Computed values

reaction Sc(MeCp)* → Sc* + (MeCp)* on Al/Sc-terminated Al3Sc(111); rev-vdW-DF2 (remark: a much lower path may exist; DFT didn't follow the whole path); d(Sc–C) at the transition state for the bond being cleaved 4.15 Å; imaginary frequency of the transition state (magnitude, rigid slab) 53 cm-1; Q_ads^TS (Bader, net) 0.10 e; zero-point energy contribution to the forward activation barrier -0.02 eV